Computed values

MnCo3 in R-3m / MACE-MPA-0 (machine-learned potential) / C44: 65.05 GPa / νH: 0.249 / polycrystalline longitudinal sound velocity: 5.103 km s⁻¹ / polycrystalline shear wave velocity: 2.948 km s⁻¹ / elastic Debye temperature θD: 435.8 K
ordered InSe1.25S0.75 in Cm, ordered Cm structure with 52% unlike-atom pairs / r²SCAN+D3(BJ) / calculated direct gap Eg,dir: 0.573 eV
MoSn3Se8 in P3m1 / MS2 (remark: doubtful: the average over energy may be far from the value at the Fermi level itself, and can even change the other way) / electronic DOS in a window of about ±0.4 eV centered on the Fermi energy: 0.266 states/eV per atom
ordered Ga0.2Al0.8P in I-4m2 / SCAN (remark: doubtful) / me*: 0.33 m_e
ordered PtTiMo0.5W0.5S6 in C2 / rev-vdW-DF2 / magnetic moment: 0.09 Bohr magnetons per atom
Co5CuAl4 in P4/mmm / r2SCAN / formation energy: -0.35 eV atom⁻¹
AgAu2InSb2 in P-4m2 / TM / electronic DOS in a window of about ±0.2 eV centered on the Fermi energy: 0.326 states/eV per atom
HgBe3S3Te in P3m1 / HSEsol / calculated band gap Eg: 1.24 eV
ZrCu2Sn in P63/mmc / SOGGA / cell volume per atom: 16.3 Å³ per atom
HfTiSnS6 in Cm / TM (remark: doubtful: it includes the strain energy of another functional's geometry) / formation energy: -1.18 eV atom⁻¹
RuNi5Cu2 in P-6m2 / PBEsol / D_calc: 9.709 g/cm³ / average nearest-neighbour interatomic distance: 2.465 Å / lattice parameter a: 2.510 Å / c-axis lattice parameter: 16.35 Å / mean distance between the nickel site and the 12 closest atoms: 2.482 Å
Tl2O in R-3m, -0.75% uniaxial strain along [11-20] / r²SCAN+D3(BJ) / calculated band gap Eg: 0.82 eV